Simulation summary

a cubic GaAs(100)/tetragonal ZnGeAs₂(100) junction, fit 2 was studied in HSE06 (remark: not checked against measurements), where its VBM of GaAs relative to ZnGeAs₂ equals -0.10 eV and its CBM of GaAs relative to ZnGeAs₂ equals 0.19 eV. a cubic Li₂S(110)/cubic MnSe(100) junction was studied in r2SCAN+rVV10 with HSE06 band edges, where its VBM of Li₂S relative to MnSe equals -1.60 eV and its CBM of Li₂S relative to MnSe equals 0.52 eV. a cubic Dy₂O₃(110)/orthorhombic LaYO₃(100) junction was studied in r2SCAN+rVV10 with HSE06 band edges (remark: 4f levels left out), where its VBM of Dy₂O₃ relative to LaYO₃ equals 0.13 eV and its CBM of Dy₂O₃ relative to LaYO₃ equals -0.74 eV. Within r2SCAN+rVV10 with HSE06 band edges, a rhombohedral Ba₃Nb₂O₈(0001)/orthorhombic Bi₂TeO₆(110) junction is found to have a VBM of Ba₃Nb₂O₈ relative to Bi₂TeO₆ of -0.09 eV and a CBM of Ba₃Nb₂O₈ relative to Bi₂TeO₆ of 3.14 eV. Within r2SCAN+rVV10 with HSE06 band edges, a hexagonal InN(0001)A/trigonal CaZn₂As₂(0001) junction is found to have a VBM of InN relative to CaZn₂As₂ of -1.10 eV and a CBM of InN relative to CaZn₂As₂ of -1.63 eV. Within r2SCAN+rVV10 with HSE06 band edges, a chalcopyrite AgInTe₂(001)/cubic Ag₂O(100) junction is found to have a VBM of AgInTe₂ relative to Ag₂O of 0.07 eV and a CBM of AgInTe₂ relative to Ag₂O of -0.16 eV. Within r2SCAN+rVV10 with HSE06 band edges, a rhombohedral Bi₂GeTe₄(0001)/orthorhombic PbCl₂(001) junction is found to have a VBM of Bi₂GeTe₄ relative to PbCl₂ of 2.03 eV. a hexagonal BaAgP(101̄0)/cubic Th₃P₄(100) junction was studied in r2SCAN+rVV10 with HSE06 band edges, where its VBM of BaAgP relative to Th₃P₄ equals 0.80 eV and its CBM of BaAgP relative to Th₃P₄ equals 0.99 eV. Within r2SCAN+rVV10 with HSE06 band edges, R-3m CdCN2(01-12) on Cmce Bi2TeO6(010) is found to have a VBM of CdCN₂ relative to Bi₂TeO₆ of 1.27 eV and a CBM of CdCN₂ relative to Bi₂TeO₆ of 1.90 eV. a chalcopyrite ZnSnSb₂(100)/cubic CdTe(100) junction, fit 2 was studied in r2SCAN+rVV10 (remark: not checked against measurements), where its VBM of ZnSnSb₂ relative to CdTe equals 0.98 eV and its CBM of ZnSnSb₂ relative to CdTe equals 0.11 eV. Within r2SCAN+rVV10 with HSE06 band edges, a hexagonal CaAgAs(0001)/zircon-type CaCrO₄(100) junction is found to have a VBM of CaAgAs relative to CaCrO₄ of 3.65 eV. Within r2SCAN+rVV10 with HSE06 band edges, P63/mmc MoS2(0001) on P3121 B2O3(01-11) is found to have a VBM of MoS₂ relative to B₂O₃ of 4.02 eV and a CBM of MoS₂ relative to B₂O₃ of -3.05 eV.